Computed values

PtK2C2(11-20) surface (P-3m1, #164), 5.1 Å film
functional: r2SCAN
mean nearest-neighbour distance: 2.003 angstrom
distance between the top and bottom atomic planes of the slab: 3.220 angstrom
smallest interatomic separation: 1.262 angstrom

GaN (R-3m), (11-20) surface, 4.7 Å film
functional: PBEsol
mean nearest-neighbour distance: 1.658 angstrom
distance between the top and bottom atomic planes of the slab: 3.256 angstrom
smallest interatomic separation: 1.296 angstrom

BiS2 (C2/m), (001) surface, 13.2 Å film
functional: PBE
mean nearest-neighbour distance: 2.423 angstrom
distance between the top and bottom atomic planes of the slab: 12.70 angstrom
smallest interatomic separation: 2.084 angstrom

AuInSe2 (R3m), sheet, 1 layer
functional: PBE+D3(BJ)
mean nearest-neighbour distance: 2.581 angstrom
thickness between the outermost atoms: 3.672 angstrom
unit cell dimension a: 4.322 angstrom

CoNi2Cu (Pmm2), (110) surface, 8.0 Å film
functional: PBEsol
mean nearest-neighbour distance: 2.399 angstrom
distance between the top and bottom atomic planes of the slab: 6.188 angstrom
smallest interatomic separation: 2.348 angstrom

Y2Si3N4O3 melilite(1 0 0) surface, 7.6 Å film
functional: PBE
mean nearest-neighbour distance: 1.738 angstrom
distance between the top and bottom atomic planes of the slab: 6.401 angstrom
smallest interatomic separation: 1.586 angstrom

gupeiite (Fe3Si), (1 1 0)-oriented surface, 7.8 Å film
functional: PBEsol
mean nearest-neighbour distance: 2.394 angstrom
distance between the top and bottom atomic planes of the slab: 6.011 angstrom
smallest interatomic separation: 2.383 angstrom

La2MnGa6, (111) film, about 10 Å thick (on the ordered crystal's own axes), with Cd for the outermost Ga
functional: PBEsol
mean nearest-neighbour distance: 2.704 angstrom
thickness between the outermost atoms: 9.032 angstrom
distance from a substituted site to the nearest host atom in the film: 2.747 angstrom

Cd2HgSTe2 (Imm2), (010) surface, 6.7 Å film
functional: r2SCAN
mean nearest-neighbour distance: 2.667 angstrom
distance between the top and bottom atomic planes of the slab: 5.177 angstrom
smallest interatomic separation: 2.504 angstrom

AgO, film with its surfaces parallel to the (101) planes, about 8 Å thick, with C for the outermost O
functional: PBEsol
mean nearest-neighbour distance: 2.022 angstrom
thickness between the outermost atoms: 6.452 angstrom
distance from a substituted site to the nearest host atom in the film: 1.943 angstrom

matlockite-type BaFI(1 0 0) surface, 13.8 Å film
functional: PBEsol
mean nearest-neighbour distance: 2.902 angstrom
distance between the top and bottom atomic planes of the slab: 11.93 angstrom
smallest interatomic separation: 2.534 angstrom

L12 FeNi3(1 1 1) surface (Pm-3m, #221), 4.0 Å film
functional: PBEsol
mean nearest-neighbour distance: 2.388 angstrom
distance between the top and bottom atomic planes of the slab: 1.954 angstrom
smallest interatomic separation: 2.388 angstrom

VTiGe2 (Immm), (100) surface, 3.6 Å film
functional: PBE
mean nearest-neighbour distance: 2.532 angstrom
distance between the top and bottom atomic planes of the slab: 1.908 angstrom
smallest interatomic separation: 2.517 angstrom

MoN (P63/mmc), (10-10) surface, 4.9 Å film
functional: PBE
mean nearest-neighbour distance: 2.076 angstrom
distance between the top and bottom atomic planes of the slab: 3.872 angstrom
smallest interatomic separation: 2.061 angstrom

Ni2Y2Ge(1 0 0) surface (Immm, #71), 6.1 Å film
functional: r2SCAN
mean nearest-neighbour distance: 2.550 angstrom
distance between the top and bottom atomic planes of the slab: 4.169 angstrom
smallest interatomic separation: 2.316 angstrom

GaIn3Te2Se2(1 0 0) surface (C2, #5), 4.1 Å film
functional: r2SCAN
mean nearest-neighbour distance: 2.662 angstrom
distance between the top and bottom atomic planes of the slab: 3.138 angstrom
smallest interatomic separation: 2.453 angstrom

SnHfO4(0 1 0) surface (P21/c, #14), 9.6 Å film
functional: r2SCAN
mean nearest-neighbour distance: 2.007 angstrom
distance between the top and bottom atomic planes of the slab: 9.209 angstrom
smallest interatomic separation: 1.961 angstrom

NiPdGeSi(1 0 0) surface (Pmn21, #31), 5.0 Å film
functional: PBE
mean nearest-neighbour distance: 2.343 angstrom
distance between the top and bottom atomic planes of the slab: 3.338 angstrom
smallest interatomic separation: 2.258 angstrom

MnCrTe2(11-20) surface (R3m, #160), 6.6 Å film
functional: PBE
mean nearest-neighbour distance: 2.656 angstrom
distance between the top and bottom atomic planes of the slab: 5.002 angstrom
smallest interatomic separation: 2.633 angstrom

NbTi(1 0 0) surface (Cmmm, #65), 9.8 Å film
functional: PBE
mean nearest-neighbour distance: 2.756 angstrom
distance between the top and bottom atomic planes of the slab: 7.906 angstrom
smallest interatomic separation: 2.725 angstrom

LaSi2TaO8(1 0 0) surface (I-4m2, #119), 6.9 Å film
functional: PBEsol
mean nearest-neighbour distance: 1.730 angstrom
distance between the top and bottom atomic planes of the slab: 6.021 angstrom
smallest interatomic separation: 1.579 angstrom

TiZrSi2(1 0 0) surface (Pmn21, #31), 7.5 Å film
functional: PBE
mean nearest-neighbour distance: 2.505 angstrom
distance between the top and bottom atomic planes of the slab: 5.752 angstrom
smallest interatomic separation: 2.386 angstrom

Al2NP(11-20) surface (R-3m, #166), 9.4 Å film
functional: PBEsol
mean nearest-neighbour distance: 2.027 angstrom
distance between the top and bottom atomic planes of the slab: 9.948 angstrom
smallest interatomic separation: 1.892 angstrom

AgPS3(1 1 0) surface (C2/m, #12), 5.7 Å film
functional: PBE
mean nearest-neighbour distance: 2.124 angstrom
distance between the top and bottom atomic planes of the slab: 3.431 angstrom
smallest interatomic separation: 1.996 angstrom